With HSE06 (relaxed in HSE06), we obtain for low-density amorphous InGaZnO<sub>4</sub> (5.53 g/cm³) with one O atom replaced by F (nearest neighbors of the original O atom: Ga (1.86 Å), Zn (1.94 Å), In (2.32 Å), In (2.40 Å)) (remark: a learned potential made the glass; not checked against measurements; one site in one model) an energy of reaction of ½F<sub>2</sub> with the oxygen vacancy of charge 0 to give a filled site of charge +1 (Fermi level at the bottom of the conduction band, negative if energetically favourable) of -4.28 eV and an energy of reaction of ½F<sub>2</sub> with the oxygen vacancy of charge +2 to give a filled site of charge +1 (Fermi level at the bottom of the conduction band, negative if energetically favourable) of -4.54 eV.